Simulation summary

With DFT-HSE06, we obtain for an oxygen divacancy (V_O–V_O) in cubic yttrium oxide (space group No. 206) (charge +1, spin 1/2, about C2 symmetry, nucleus: Y with 4 O at 2.23 to 2.24 Å, with the most spin) (remark: hardly checked against measurements for such a metal; the orbital term is left out, and may be large; the isotropic part lacks core polarization) an isotropic ⁸⁹Y hyperfine coupling a of 16.9 MHz and an axial ⁸⁹Y hyperfine coupling b (A∥ = a + 2b) of -6.27 MHz.